{"compound": "amorphous SiO₂ with 4.1×10¹⁴ OH/cm²", "system": "reaction O-[C4H12NSi]* + Mo(NtBu)2(NMe2)2 → O-Mo(NtBu)2(NMe2)* + [C4H12NSi]NMe2 (Mo(NtBu)2(NMe2)2 = bis(tert-butylimido)bis(dimethylamido)molybdenum) at a full inhibitor layer of bis(dimethylamino)dimethylsilane (bound by SiMe2(NMe2)2 + H* → SiC4H12N* + C2H7N; 2.1 per nm²), less one molecule per cell,, 1.45 nm² supercell", "method": "HSE06-D3(BJ)//r2SCAN+rVV10", "remark": "not checked against measurements; one patch of a glass that a learned potential made; the reference layer relaxed to a lower form; the slab has a lower form", "saddle-point energy relative to the isolated reactants [eV]": 0.76, "activation energy Ea referenced to the adsorbed state [eV]": 1.76, "reaction energy from the separated reactants to the adsorbed products [eV]": -0.36, "reaction energy from the separated reactants to the separated products [eV]": 0.41}
{"compound": "amorphous HfO2 with 6.7 OH per nm²", "system": "reaction Hf(NEtMe)4 → HfC12H32N4(H)* (in which the surface's O-H bond parts, with what it took from the surface in brackets; Hf(NEtMe)4 = tetrakis(ethylmethylamido)hafnium) at a full inhibitor layer of acetic acid (bound by AcOH + OH* → C2H3O2* + H2O; 6.7 per nm²), less one molecule per cell,, 1.19 nm² cell", "method": "r2SCAN+rVV10", "remark": "not checked against measurements; one patch of a glass that a learned potential made", "saddle-point energy relative to the isolated reactants [eV]": -0.12, "ΔETS = ETS(with inhibitor) − ETS(without inhibitor), best site on each surface [eV]": 1.50, "reaction energy from the separated reactants to the adsorbed products [eV]": -1.64}
{"compound": "a-Si₃N₄ surface bearing 4.3 NH₂ groups and 4.3 NH groups per nm²", "system": "reaction N-H* + Mo(NMe2)4 → N-Mo(NMe2)3* + HNMe2 (Mo(NMe2)4 = tetrakis(dimethylamido)molybdenum) at a full inhibitor layer of acetic acid (bound by AcOH + NH2* → C2H3O2* + NH3; 4.3 per nm²), less one molecule per cell,, 1.16 nm² supercell", "method": "optB88-vdW//r2SCAN+rVV10", "remark": "not checked against measurements; its edge-sharing tetrahedra may be unusually reactive; one patch of a glass that a learned potential made; the slab has a lower form", "saddle-point energy relative to the isolated reactants [eV]": 0.65, "activation energy Ea referenced to the adsorbed state [eV]": 1.68, "ΔETS = ETS(with inhibitor) − ETS(without inhibitor), best site on each surface [eV]": 0.93, "reaction energy from the separated reactants to the separated products [eV]": -0.30}
{"compound": "amorphous Al₂O₃ with 7.2×10¹⁴ OH/cm²", "system": "reaction [C2H3O2]* + MoCp2H2 → H* + [C2H3O2]MoH(C5H5)2* (MoCp2H2 = bis(cyclopentadienyl)dihydridomolybdenum) at a full inhibitor layer of acetic acid (bound by AcOH + OH* → C2H3O2* + H2O; 5.4 per nm²), less one molecule per cell,, 1.11 nm² supercell", "method": "HSE06-D3(BJ)//r2SCAN+rVV10", "remark": "not checked against measurements; from a constrained structure, not a true saddle; one patch of a glass that a learned potential made; the reference layer relaxed to a lower form; the slab has a lower form", "saddle-point energy relative to the isolated reactants [eV]": 1.30, "activation energy Ea referenced to the adsorbed state [eV]": 2.15}
{"compound": "bare Ru(0001)", "system": "reaction RuO4 → RuO4* (between the inhibitors) at a full inhibitor layer of ethanethiol (bound by EtSH → C2H5S* + ½ H2; 6.3 per nm²), 1.57 nm² cell", "method": "r2SCAN+rVV10", "remark": "not checked against measurements; the inhibitors move aside, over an unknown barrier; the top may be a constrained point on the way into the layer", "saddle-point energy relative to the isolated reactants [eV]": -0.44}
{"compound": "pristine W(110)", "system": "reaction HfI4 → HfI3* + I* at a full inhibitor layer of trimethoxy(propyl)silane (bound by Si(nPr)(OMe)3 → SiC5H13O2* + CH2O* + ½ H2; 2.0 per nm²), 1.48 nm² supercell", "method": "r2SCAN+rVV10", "remark": "not checked against measurements; from a constrained structure, not a true saddle; the inhibitors move aside, over an unknown barrier", "saddle-point energy relative to the isolated reactants [eV]": -0.59, "activation energy Ea referenced to the adsorbed state [eV]": 0.13, "ΔETS = ETS(with inhibitor) − ETS(without inhibitor), best site on each surface [eV]": 4.60}